DFT results

compound	symmetry	system	functional	remark	result	lab value
Zr2PtCu	-	(110) slab, thickness ~9 Å, Au replacing the outermost Cu atoms	GGA-PBE	-	work function 3.7 eV	-
orthorhombic tridymite (SiO2)	C2221	(110) surface, 13.2 Å film	LDA	doubtful: it includes the strain energy of another functional's geometry	surface energy 2.0 J/m2	SiO2 (phase not stated): mean surface energy 0.287 J/m²
ZrO2 (zirconium(IV) oxide)	C2/m	(100)-oriented surface, 6.3 Å thick layer	MACE-MPA-0 (machine-learned potential)	-	surface energy 0.5 J/m2	ZrO2 (monoclinic, P21/c): mean surface energy 2.9 J/m² (surface enthalpy, hydrated surface, averaged over facets, calorimetry on nanoparticles)
CdHgZn2P2BrCl	Cm	-	PET-OMAD-S (machine-learned potential)	-	shear modulus (Hill average) 13.68 GPa; Young's modulus (Hill average) 36.28 GPa; highest zone-centre vibration of the computed cell 383.2 cm⁻¹; energy of mixing from CdHgZn2P2Br2 and CdHgZn2P2Cl2 in the Pmm2 structure 0.924 meV/atom; Poisson's ratio (Hill average) 0.326; longitudinal speed of sound in a polycrystal 3.212 km/s	-
LuGaAl2O6	R3	neutral Al-on-Ga antisite defect, supercell of 40 atoms	r²SCAN	-	mean outward shift of the defect site's first shell of neighbours -0.055 Å; largest shift of a host atom 0.069 Å	-
Sr2HfZrO6	I4/m	(100)-oriented surface, 11.5 Å thick layer	optB88-vdW	-	electron affinity 2.1 eV	-
Hf4ZrTiN6	Cm	Nb substituting for Hf (site 1 of 4), dopant: Nb, 25%	LAK	-	density of states within about 0.4 eV of the Fermi level 0.326 states/eV per atom	-
NiSi2	Fm-3m	Cu substituting for Ni, 25% Cu	GGA-PBE	-	density of states within about 0.4 eV of the Fermi level 0.326 states/eV per atom	-